Computed values

Nb5Pd2 (Fmmm, no. 69) by r2SCAN+rVV10 => calculated bandgap energy 0.00 eV
TlNdTe2 (R-3m, no. 166) by r2SCAN+rVV10 (remark: 4f levels left out) => calculated bandgap energy 0.74 eV